Calculated properties

Crystal  Symmetry  Case  Functional  Remark  Formation energy E_f [eV]
triclinic In2Al2AsSb3  P1  neutral As self-interstitial (As_i), relative to the pure elements, supercell of 32 atoms  HSE06 hybrid DFT  -  1.91
BaMn2As2O  P4/mmm  neutral Mn vacancy, 24-atom cell, from the pure elements  HSE06 hybrid DFT  doubtful: it includes the strain energy of another functional's geometry  1.55
orthorhombic In4NP3  Pmm2  neutral P antisite on the In site (PIn) (next to 1 N), relative to the pure elements, supercell of 32 atoms  DFT-LDA  doubtful: it includes the strain energy of another functional's geometry  1.46
triclinic Na4NiTeO6  P-1  neutral Na monovacancy (VNa) (site 5 of 5), relative to the pure elements, supercell of 48 atoms  SCAN+rVV10  doubtful: it includes the strain energy of another functional's geometry  3.56
orthorhombic TiIrGe  Pnma  neutral H interstitial defect (H_i), relative to the pure elements, supercell of 24 atoms  DFT (PBEsol)  -  0.06
cubic ZrTa2  Fd-3m  neutral Zr monovacancy (VZr), Ta-rich limit, 24-atom supercell  PET-OMat-S (machine-learned potential)  -  4.26
orthorhombic Ru7IrSi8  Fmmm  neutral Ir antisite on the Si site (IrSi) (next to 8 Ru), relative to the pure elements, supercell of 32 atoms  r2SCAN+SOC  doubtful: it includes the strain energy of another functional's geometry  2.63
MgPb2S2Se  I4/mmm  neutral Pb interstitial, 30-atom cell, from the pure elements  HSE06 hybrid DFT  doubtful: it includes the strain energy of another functional's geometry  2.53